Simulation summary

formula, symmetry, case, theory, "distance between Sc and its closest neighboring atom at the core, charge -1 [angstrom]", Löwdin charge on Sc at the dislocation core in charge state -1 [e], "distance from the dislocation core center to the most stable site, q = -1 [angstrom]", excess Voronoi cell volume in the defect-free core at its preferred segregation site (charge state -1) [%]
silicon carbide (SiC), P63mc, "substitutional Sc on the Si site at the C core of the basal 90° Shockley partial dislocation, 4H polytype, Burgers vector 1/3⟨1-100⟩, line along ⟨11-20⟩, glide plane (0001), core structure: glide set, with the double-period reconstruction, one defect per 12.3 Å of line", DFT (r2SCAN), 2.13, 1.12, 3.5, 6.5